Calculated properties

[HSE06] CdInF5 [C2/c]: calculated lowest direct bandgap = 5.40 eV, calculated electronic band gap Eg with SOC included = 5.40 eV
[r2SCAN+U] Co2Ge3O8 [C2/m]: effective mass of electrons = 0.36 m₀
[r2SCAN] Y6AsP2Se3 [C2/m]: spectral width of the hyperbolic regime = 0.00 eV, average interband ε₂ between 800 and 2500 nm = 5.2
[r2SCAN] Fe13Co2 [C2/m]: net magnetization = 2.53 μB per atom
[r2SCAN] Sc5BSe4 [I4/m]: unscreened Drude plasma energy = 3.60 eV, lowest of the three principal unscreened plasma energies = 3.35 eV, energy of the lowest plasmon mode = 1.20 eV, width of the transparent window on the high-energy side of the plasmon = 0.00 eV, solar absorptance of an opaque sample = 63 %, visible light transmittance of a 10 nm film = 49 %
[r2SCAN] Y2ZnSe [R-3m]: minimum Y–Se interatomic distance = 2.89 Å, minimum Y–Zn interatomic distance = 2.95 Å
[r2SCAN+SOC] AgAsS2 [P2_1]: r²SCAN energy gap with spin-orbit interaction = 1.23 eV [expt.: AgAsS2 (phase not stated): band gap 2.08 eV (295 K, indirect, polarization perpendicular to crystal axis, indirect absorption edge)]
[r2SCAN] Hf3AuCN [P-3m1]: electronic density of states N(EF) with SO coupling = 0.28 per eV per atom